formula  symmetry  system  functional  S (undoped, T = 300 K) [uV/K]
triclinic AlCu₃Hf₅Ir₂Sn₄  P1  temperature: 300  a constant relaxation time in r2SCAN with spin-orbit coupling  -205